Computed values

compound; space group; system; method; remark; result
dolomite-type BaTi(BO₃)₂; -; electrons in the conduction band; HSE06 with spin–orbit coupling; -; "Seebeck coefficient α for a doping density of 1e+18/cm³ at 300 K -656 μV K⁻¹; Seebeck coefficient α for a doping density of 1e+19/cm³ at 300 K -457 μV K⁻¹; Seebeck coefficient α for a doping density of 1e+20/cm³ at 300 K -259 μV K⁻¹; Seebeck coefficient α for a doping density of 1e+21/cm³ at 300 K -74 μV K⁻¹"
Al1 Bi1 O6 Te1; P3̄1c, No. 163; at 300 K; r²SCAN; -; "median phonon MFP for thermal transport 22 nm; median phonon group velocity (heat-carrying modes) 2.4 km s⁻¹; τ_median of heat-conducting phonons 11 ps"
Ge2 Pt1 Y1; Immm, No. 71; -; r2SCAN with spin–orbit coupling; The undoped crystal's own electrons and holes change the coefficient by 10 μV/K or more up to 10²¹ per cm³ at 300 K, up to 10²¹ at 600 K and up to 10²¹ at 900 K, and the second set's often at heavier doping and lower temperature too. Those values hang on the overlap, and on giving electrons and holes the same relaxation time. HSE06 gives these bands no gap; "intrinsic σ/τ at 300 K 200 ×10¹⁸ per Ω m s; intrinsic σ/τ at 600 K 200 ×10¹⁸ per Ω m s; intrinsic σ/τ at 900 K 200 ×10¹⁸ per Ω m s"
orthorhombic MgGeN₂; -; -; r²SCAN; -; "Mg root mean square displacement (1D RMSD) at 298 K 0.070 Å; Ge root mean square displacement (1D RMSD) at 298 K 0.055 Å; N root mean square displacement (1D RMSD) at 298 K 0.066 Å"
YPdAl; Pnma; -; r²SCAN; -; "plasma energy ħω_p along a 3.6 eV; plasma frequency along the b axis 4.0 eV; plasma energy along the c axis 2.8 eV"
LiBa2Fe2N3; C2/c; -; r²SCAN; -; "mean force-constant self-term for Li 68 N/m; mean force-constant self-term for Ba 86 N/m; mean force-constant self-term for Fe 245 N/m; mean force-constant self-term for N 166 N/m"
Al2 O7 Si1 Sr2; P2₁, No. 4; -; r²SCAN; -; "electron Fröhlich coupling constant 2.39; electron polaron binding energy E_p 146 meV; electron polaron mass 0.71 m₀; hole polaron coupling constant (Froehlich alpha) 9.22; mean LO phonon frequency ω_LO 59 meV"
olivine-type LiScSiO₄; -; hole carriers; HSE06 with spin–orbit coupling; -; "Seebeck coefficient α for a doping density of 1e+18/cm³ at 600 K 801 μV K⁻¹; Seebeck coefficient α for a doping density of 1e+19/cm³ at 600 K 602 μV K⁻¹; Seebeck coefficient α for a doping density of 1e+20/cm³ at 600 K 404 μV K⁻¹; Seebeck coefficient α for a doping density of 1e+21/cm³ at 600 K 202 μV K⁻¹"